Simulation summary

| compound | system | method | remark | r(Lu-Cl) [Å] |
|---|---|---|---|---|
| gaseous LuCl⁻ | doublet, anion of: lutetium monochloride | ωB97X-D3(BJ) | more diffuse functions might bind the anion more | 2.432 |